Simulation summary

formula, symmetry, case, functional, remark, E_surf [J/m2]
BaAg4Zn4(001), #87, 9.1-Å-thick slab, HSE06, doubtful: it includes the strain energy of another functional's geometry, 0.7
Ag3Cu, P63/mmc, "(10-10) surface, 9.7 Å film", LDA (VWN), doubtful: it includes the strain energy of another functional's geometry, 1.3
Ba6Pt2Au(10-10), #162, 13.7-Å-thick slab, WC, doubtful: it includes the strain energy of another functional's geometry, 0.7
InBN2(110), #122, 6.3-Å-thick slab, PBEsol, -, 1.3
Sc2Ge(101), #129, 10.6-Å-thick slab, LDA, doubtful: it includes the strain energy of another functional's geometry, 1.7
CuAuSn(110), #216, 6.4-Å-thick slab, HSEsol, doubtful: it includes the strain energy of another functional's geometry, 0.9
Y3Pd3Ag2(10-11), #193, 6.6-Å-thick slab, HSE06, doubtful: it includes the strain energy of another functional's geometry, 1.2
CuIrS2(11-20), #166, 14.3-Å-thick slab, PET-OMat-S (machine-learned potential), -, 0.9
CoAu8(100), #139, 8.7-Å-thick slab, r2SCAN, not the ground state; doubtful: the reference from which the result counts may be unsound, 1.0
CoNi2Au3Sn6(100), #12, 12.7-Å-thick slab, MACE-MPA-0 (machine-learned potential), -, 0.9
Sc4Co2Cu, R-3m, "(0001) surface, 7.0 Å film", r2SCAN, -, 1.1
MgPb3S2Se2, R-3m, "(10-10) surface, 5.9 Å film", r2SCAN, -, 0.4
Cd2Zn3SSe4, C2, "(100) surface, 13.7 Å film", r²SCAN+D4, doubtful: it includes the strain energy of another functional's geometry, 0.8
ScRhAs(10-10), #189, 11.4-Å-thick slab, HSE03, doubtful: it includes the strain energy of another functional's geometry, 1.6
SrCuGaN, P4/nmm, "(100) surface, 7.5 Å film", PBEsol, -, 1.0
MgGa2Te4, I-42m, "(101) surface, 5.4 Å film", PBEsol, -, 0.4